First-principles data

GGA-PBEsol gives tetragonal NbVFe2 in #123 a heat of formation of -0.16 eV/atom.
r2SCAN meta-GGA predicts that rhombohedral CsCO3 in #167 has a heat of formation of -1.43 eV/atom.
Measurements on Bi2O3 (monoclinic, P21/c) find a formation enthalpy of -574 kJ/mol (298 K). HSE06 hybrid DFT gives orthorhombic Bi2O3 (bismuth sesquioxide) in #60 a heat of formation of -1.11 eV/atom.
DFT-LDA gives monoclinic MgCd3Hg4Se8 in #5 (remark: doubtful: it includes the strain energy of another functional's geometry) a heat of formation of -0.41 eV/atom.
r²SCAN+D3(BJ) predicts that triclinic NiPdF10 in #2 (remark: doubtful: it includes the strain energy of another functional's geometry) has a heat of formation of -1.14 eV/atom.
GGA-PBEsol gives tetragonal ZrNb4TaGe4 in #83 a heat of formation of -0.55 eV/atom.
HSE06 hybrid DFT predicts that hexagonal Zr2N2Te in #194 (remark: doubtful: it includes the strain energy of another functional's geometry) has a heat of formation of -1.58 eV/atom.
PET-OMat-S (machine-learned potential) gives tetragonal Ir12CoNi2 in #87 a heat of formation of -0.01 eV/atom.